DFT results

## Fe<sub>2</sub>Co<sub>3</sub>Ge (P-3m1), -3% uniaxial strain along [0001], other dimensions held
GGA-PBEsol results
lowest optical phonon at the zone centre (negative if imaginary): 158.2 cm⁻¹